Simulation summary

ωB97M-V//ωB97X-D3(BJ) (ωB97X-V for some structures) gives the gas-phase protolysis MoHCp(CO)3 + CH3OH → MoH(CH3O)(CO)3 + CpH (remark: this method missed its lab check on activation energies; the saddle lies below the separated products) an activation enthalpy at 298 K (from separated reactants, singlet path) of 157.6 kJ/mol.
harmonic transition-state theory on RPBE//rev-vdW-DF2 predicts that the elementary step Mo(CO)₆* → Mo(CO)₅* + CO* on the Si-terminated tetragonal MoSi₂(112) slab bearing 3.6 N(CH₃)₂ species per nm² (1.65 nm² cell) (remark: may be too fast, as any rise to the separated fragments isn't counted) has a log10 of the reaction probability per collision from the gas (300 °C, if the layer doesn't block it) of -47.9.
r2SCAN gives an O vacancy capturing one H in amorphous In-Sn-O (In:Sn = 1:1) (E$_F$ = CBM, chemical-potential references ½O$_2$, ½H$_2$) (remark: a learned potential made the glass; not checked against measurements) a standard deviation over sites of the formation energy (charge +1) of 0.47 eV.
r2SCAN gives W on Hf's site next to a vacancy of O in monoclinic HfO2 in P21/c (on the O site with 4 Hf neighbours at a mean 2.20 Å, net spin 1 μB at charge +1 and 2 μB at charge 0) a mass-weighted displacement ΔQ between the charge states (+1/0) of 1.93 amu^½ Å and a largest displacement of an atom between the charge states (+1/0) of 0.09 Å.
rev-vdW-DF2 with spin-orbit coupling predicts that bilayer ZnCl$_2$ with CdI$_2$-type layers in parallel AbC BcA registry (stacking notation starts at the bottom, capitals mark anions) (remark: not checked against measurements) has a valence band maximum relative to the vacuum above (at Γ) of -7.919 eV, a share of the valence band maximum on layer 1 from the bottom of 50 %, a share of the valence band maximum on layer 2 from the bottom of 50 %, a conduction band minimum relative to the vacuum above (at Γ) of -3.680 eV, a share of the conduction band minimum on layer 1 from the bottom of 50 % and a share of the conduction band minimum on layer 2 from the bottom of 50 %.
HSE06 gives Be on Sn's site in rutile SnO2 in P42/mnm (charge -2, Be relaxed off the site) an on-site force constant of Be (softest direction) of 4.6 eV/Å², an on-site force constant of Be (intermediate direction) of 14.9 eV/Å² and an on-site force constant of Be (stiffest direction) of 15.0 eV/Å².
r2SCAN+rVV10 gives the reaction Zn* + F* + CH4(g) → Zn(CH3)* + HF(g) at a top Zn atom (originally bonded to 5 F) on ZnF2(101) (1.32 nm² cell) (remark: not checked against measurements) a reaction energy of the ligand's uptake of 2.08 eV.
HSE06 on r2SCAN geometries gives a Zn atom (bonded to 4 O; 3.24 Å from the defect) (the lower in coupling of 2 such) at an O vacancy with one H 2.2 Å away (charge -1; as H on metal; the missing O was bonded to 1 In and 3 Zn; the metals nearest to the vacant site are Zn at 1.6 Å, In at 1.9 Å, Zn at 2.1 Å, Zn at 2.2 Å and Zn at 3.2 Å) in amorphous InZnO_x (In/Zn = 1/3) (remark: such values missed their lab check; a learned potential made the glass; the structure isn't a minimum in HSE06; it may ionize in a larger cell; metals trap two of the electrons, and in HSE06 such forms are almost never as stable as charge +1; the sign means little, as η is near 1) a quadrupole coupling C_Q of ⁶⁷Zn of -27.5 MHz.
PBEsol ΔSCF on r2SCAN+rVV10 geometries gives a surface Ru atom (bonded to H and 9 Ru, and to C of the adsorbate; level with the adsorbate-free surface's top heavy atom) beside intact adsorbed CpH on clean Ru(0001) (adsorption density 0.99 nm⁻²) (remark: its lab check passed, but had no case like this) a core-level Ru 3d5/2 binding energy (from the Fermi level, calibrated to one measured line) of 279.75 eV and a core-level Ru 3d5/2 binding-energy shift (relative to the substrate's own line) of -0.25 eV.
r2SCAN+rVV10 gives a slab model of the tetragonal ZrO$_2$ (110) surface (P42/nmc, free-standing, 6 cation layers) (top and bottom surfaces each with 1 NH$_3$ added per 26 Å², Miller indices of the 3.6 × 3.6 × 5.2 Å cell) (remark: not checked against measurements; the bare film is only metastable; it may have no barrier to the lower form; sensitive to the arrangement of H; only metastable) a change in ionisation energy from the bare film (from the bulk band edge, mean of both faces) of -1.39 eV.
r2SCAN+rVV10 predicts that the etch step Cl2(g) → Cl (on a further Si and a further Si) + Cl (on the site's own Si), with the surface's Si-Si parted (the first reaction of Cl2 near the Si-Si back bond of (*Si)2SiF2; once the site has reacted with 1 F2) on Si(100)-(2×1), with one F on each dimer atom (1.18 nm² cell) (remark: so low a frequency is only rough) has a lower bound on the transition state's imaginary frequency of 94 cm-1.
HSE06 on r2SCAN geometries gives an O atom (bonded to 3 In and 1 Zn; 3.17 Å from the defect) at an O vacancy (charge +2; the missing O was bonded to 2 In and 1 Zn; nearest metals Zn at 2.2 Å, In at 2.3 Å, In at 2.9 Å, Ga at 3.0 Å and In at 3.6 Å) in non-crystalline In–Ga–Zn oxide with [In]:[Ga]:[Zn] = 10:1:1 (remark: such values missed their lab check; a learned potential made the glass) a quadrupole coupling C_Q of ¹⁷O of -3.53 MHz.
r2SCAN predicts that an O atom (bonded to 2 In and 1 Ga; 2.77 Å from the defect) at an O vacancy (charge 0; the missing O was bonded to 2 Ga; nearest metals Ga at 1.6 Å, Ga at 1.7 Å, Ga at 2.6 Å, In at 3.3 Å and In at 3.5 Å) in amorphous InGaO_x (In/Ga = 1/2) (remark: such values missed their lab check; a learned potential made the glass) has a quadrupole coupling C_Q of ¹⁷O of 5.14 MHz and a field-gradient asymmetry η of 0.47.
r2SCAN with HSE06 band edges gives a Ru-on-Ti substitution ($\mathrm{Ru_{Ti}}$) in rhombohedral BaTiO$_3$ in R3m, No. 160 (growth conditions chosen to minimise the dopant's formation energy, chemical potentials of -1.97 eV (Ru) and -8.74 eV (Ti) referenced to the elements) (remark: not checked against measurements) a formation energy with Fermi level at valence band top (charge -2) of 5.26 eV and a formation energy with Fermi level in mid gap of -0.12 eV.
harmonic transition-state theory on rev-vdW-DF2 gives the reaction Sc(Me-amd)3* → Sc(CH3NC(CH3)NCH2)(Me-amd)2* + H* on Al/Sc-terminated Al3Sc(111) precovered with 6.9 CH3 per nm² (2.03 nm² cell, Me-amd: N,N'-dimethylacetamidinate) (remark: this method missed its lab check on clean surfaces' barriers; may be too fast, as any rise to the separated fragments isn't counted) a log10 of the forward rate constant in s⁻¹ (200 °C) of -1.1, a log10 of the forward rate constant in s⁻¹ (300 °C) of 1.3, a log10 of the forward rate constant in s⁻¹ (400 °C) of 3.1 and a log10 of the reaction probability per collision from the gas (300 °C, if the layer doesn't block it) of -11.2.
HSE06 gives an Ag-on-In substitution ($\mathrm{Ag_{In}}$) in bixbyite In$_2$O$_3$ (charge +1, spin 1/2, on the In site with 6 O at a mean 2.18 Å, about Ci symmetry, nucleus: In with 6 O at 2.13 to 2.28 Å, 3.37 Å from the atom with the most spin, mean of 2 alike) (remark: the isotropic part lacks core polarization) an isotropic ¹¹⁵In hyperfine coupling a of -59.6 MHz and an axial ¹¹⁵In hyperfine coupling b (A∥ = a + 2b) of -0.74 MHz.